With r2SCAN+rVV10 with HSE06 band edges, we obtain for orthorhombic GeS (100) deposited on tetragonal GeO₂ (100) a barrier height for holes going from GeS to GeO₂ of 3.70 eV and a barrier height for electrons going from GeO₂ to GeS of 1.63 eV. With r2SCAN+rVV10 with HSE06 band edges, we obtain for cubic PtP₂ (100) deposited on hexagonal WSe₂ (0001) a barrier height for holes going from PtP₂ to WSe₂ of -0.692 eV and a barrier height for electrons going from WSe₂ to PtP₂ of -0.351 eV. Calculations on cubic CdS (100) deposited on orthorhombic Ba₂PdF₆ (100), fit 2 with r2SCAN+rVV10 with HSE06 band edges yield a barrier height for holes going from CdS to Ba₂PdF₆ of 1.44 eV and a barrier height for electrons going from Ba₂PdF₆ to CdS of -0.475 eV. Calculations on cubic RuS₂ (100) deposited on tetragonal AlGaAs₂ (001) [zincblende (100)] with r2SCAN+rVV10 with HSE06 band edges yield a barrier height for holes going from RuS₂ to AlGaAs₂ of -0.883 eV and a barrier height for electrons going from AlGaAs₂ to RuS₂ of -0.884 eV. Calculations on pyrochlore La₂Sn₂O₇ (100) deposited on hexagonal ZnO (112̄0) with r2SCAN+rVV10 with HSE06 band edges yield a barrier height for holes going from La₂Sn₂O₇ to ZnO of -0.0969 eV and a barrier height for electrons going from ZnO to La₂Sn₂O₇ of 1.82 eV. With r2SCAN+rVV10 with HSE06 band edges, we obtain for orthorhombic BaSiN₂ (010) deposited on tetragonal CuInS₂ (110) a barrier height for holes going from BaSiN₂ to CuInS₂ of 0.442 eV and a barrier height for electrons going from CuInS₂ to BaSiN₂ of 3.39 eV. With r2SCAN+rVV10 with HSE06 band edges, we obtain for P21 HfZrO4(001) [ferroelectric hafnia (100)] on P21/m HfS3(001) a barrier height for holes going from HfZrO₄ to HfS₃ of -2.12 eV and a barrier height for electrons going from HfS₃ to HfZrO₄ of 1.66 eV. With r2SCAN+rVV10 with HSE06 band edges, we obtain for I4/mmm Ca4P2O(001) on Fm-3m SrF2(110), fit 2 a barrier height for holes going from Ca₄P₂O to SrF₂ of 6.34 eV and a barrier height for electrons going from SrF₂ to Ca₄P₂O of -0.691 eV. With r2SCAN+rVV10 with HSE06 band edges, we obtain for cubic MgSe (100) deposited on tetragonal InGaP₂ (001) [zincblende (100)], fit 3 a barrier height for holes going from MgSe to InGaP₂ of -0.859 eV and a barrier height for electrons going from InGaP₂ to MgSe of -0.102 eV. With r2SCAN+rVV10 with HSE06 band edges, we obtain for P-4m2 HgCdTe2(100) [zincblende (110)] on F-43m GaN(110), fit 2 a barrier height for holes going from HgCdTe₂ to GaN of 1.25 eV and a barrier height for electrons going from GaN to HgCdTe₂ of -1.32 eV. Calculations on Fm-3m PbS(110) on Pm-3m BaSnO3(110), fit 2 with r2SCAN+rVV10 with HSE06 band edges yield a barrier height for holes going from PbS to BaSnO₃ of 3.38 eV and a barrier height for electrons going from BaSnO₃ to PbS of 1.24 eV. With r2SCAN+rVV10 with HSE06 band edges, we obtain for P63/mmc BN(0001) on F-43m ScNiSb(110), fit 2 a barrier height for holes going from BN to ScNiSb of -3.47 eV and a barrier height for electrons going from ScNiSb to BN of 1.68 eV. With r2SCAN+rVV10 with HSE06 band edges, we obtain for rhombohedral AgScO₂ (112̄0) deposited on TiO₂ (100) [P4₂/mnm], fit 3 a barrier height for holes going from AgScO₂ to TiO₂ of 1.25 eV and a barrier height for electrons going from TiO₂ to AgScO₂ of 1.40 eV. Calculations on monoclinic HfO₂ (101̄) deposited on cubic ZnTe (110) with r2SCAN+rVV10 with HSE06 band edges yield a barrier height for holes going from HfO₂ to ZnTe of -2.87 eV and a barrier height for electrons going from ZnTe to HfO₂ of 0.758 eV. Calculations on R-3c Ga2O3(01-12) on Pnma SrCaGe(001), fit 2 with r2SCAN+rVV10 with HSE06 band edges yield a barrier height for holes going from Ga₂O₃ to SrCaGe of -4.78 eV and a barrier height for electrons going from SrCaGe to Ga₂O₃ of -1.01 eV. With r2SCAN+rVV10 with HSE06 band edges, we obtain for orthorhombic LaScO₃ (100) deposited on cubic ZnSe (110) a barrier height for holes going from LaScO₃ to ZnSe of -2.13 eV and a barrier height for electrons going from ZnSe to LaScO₃ of 1.37 eV. With r2SCAN+rVV10 with HSE06 band edges, we obtain for Pm-3m TlBr(110) on C2/c ZrMo2O8(001) a barrier height for holes going from TlBr to ZrMo₂O₈ of 2.76 eV and a barrier height for electrons going from ZrMo₂O₈ to TlBr of 0.284 eV. With r2SCAN+rVV10 with HSE06 band edges, we obtain for trigonal ZrS₂ (0001) deposited on cubic Mg₂Si (110) a barrier height for holes going from ZrS₂ to Mg₂Si of -0.759 eV and a barrier height for electrons going from Mg₂Si to ZrS₂ of 0.374 eV. Calculations on Cmce KO(111) on F-43m InP(111)B with r2SCAN+rVV10 with HSE06 band edges yield a barrier height for holes going from KO to InP of -0.369 eV and a barrier height for electrons going from InP to KO of 2.49 eV. Calculations on orthorhombic Ag₃PS₄ (110) deposited on hexagonal ZnO (101̄0) with r2SCAN+rVV10 with HSE06 band edges yield a barrier height for holes going from Ag₃PS₄ to ZnO of 1.20 eV and a barrier height for electrons going from ZnO to Ag₃PS₄ of 0.973 eV. Calculations on trigonal SiO₂ (011̄1) deposited on cubic CsPbF₃ (110) with r2SCAN+rVV10 with HSE06 band edges yield a barrier height for holes going from SiO₂ to CsPbF₃ of -3.87 eV and a barrier height for electrons going from CsPbF₃ to SiO₂ of 1.23 eV. With r2SCAN+rVV10 with HSE06 band edges, we obtain for P63mc MgTe(10-10) on Pm-3m SrTiO3(100), fit 2 a barrier height for holes going from MgTe to SrTiO₃ of 2.55 eV and a barrier height for electrons going from SrTiO₃ to MgTe of 2.33 eV. Calculations on P-3m1 La2O2S(0001) on Fm-3m BaTe(100) with r2SCAN+rVV10 with HSE06 band edges yield a barrier height for holes going from La₂O₂S to BaTe of -1.52 eV and a barrier height for electrons going from BaTe to La₂O₂S of 0.518 eV. With r2SCAN+rVV10 with HSE06 band edges, we obtain for monoclinic Li₃TaO₄ (001) deposited on cubic InP (100) a barrier height for holes going from Li₃TaO₄ to InP of -2.84 eV and a barrier height for electrons going from InP to Li₃TaO₄ of 1.94 eV. Calculations on Cmcm DyCl3(001) on Fm-3m Li2S(111) with r2SCAN+rVV10 with HSE06 band edges (remark: 4f levels left out) yield a barrier height for holes going from DyCl₃ to Li₂S of -3.53 eV and a barrier height for electrons going from Li₂S to DyCl₃ of -3.07 eV. With r2SCAN+rVV10 with HSE06 band edges, we obtain for trigonal SrMg₂As₂ (0001) deposited on orthorhombic CsS (010) a barrier height for holes going from SrMg₂As₂ to CsS of 0.506 eV and a barrier height for electrons going from CsS to SrMg₂As₂ of -0.339 eV. With r2SCAN+rVV10 with HSE06 band edges, we obtain for B1 LiH (100) deposited on cubic Ge (111), fit 3 a barrier height for holes going from LiH to Ge of -1.71 eV and a barrier height for electrons going from Ge to LiH of 1.59 eV. Calculations on Pnnm RuAs2(010) on F-43m GaP(110) with r2SCAN+rVV10 with HSE06 band edges yield a barrier height for holes going from RuAs₂ to GaP of -0.373 eV and a barrier height for electrons going from GaP to RuAs₂ of -1.59 eV. Calculations on orthorhombic MoO₃ (100) deposited on hexagonal YCuO₂ (101̄0) with r2SCAN+rVV10 with HSE06 band edges yield a barrier height for holes going from MoO₃ to YCuO₂ of -2.19 eV and a barrier height for electrons going from YCuO₂ to MoO₃ of -2.91 eV. With r2SCAN+rVV10 with HSE06 band edges, we obtain for P213 RuSi(110) on F-43m ZnS(110) a barrier height for holes going from RuSi to ZnS of 1.57 eV and a barrier height for electrons going from ZnS to RuSi of -1.14 eV. Calculations on tetragonal CdSnAs₂ (110) deposited on tetragonal InGaAs₂ (100) [zincblende (110)] with r2SCAN+rVV10 with HSE06 band edges yield a barrier height for holes going from CdSnAs₂ to InGaAs₂ of -0.00281 eV and a barrier height for electrons going from InGaAs₂ to CdSnAs₂ of -0.371 eV. Calculations on monoclinic Ta₂O₅ (110) deposited on rhombohedral Al₂O₃ (011̄2), fit 2 with r2SCAN+rVV10 with HSE06 band edges yield a barrier height for holes going from Ta₂O₅ to Al₂O₃ of 0.512 eV and a barrier height for electrons going from Al₂O₃ to Ta₂O₅ of -3.00 eV.